Simulation summary

With PBEsol, we obtain for interstitial O at the 104° (2 -3 5)/(-1 0 -1) asymmetric grain boundary in MnP-type NiSi (MLIP stability rank 19/156 (rank 1 most stable), solute coverage 0.79 atoms/nm²) (remark: not checked against measurements; may depend on the cell's size) a segregation energy ΔE_seg from the energetically preferred site in bulk NiSi (negative = attractive) of -1.10 eV.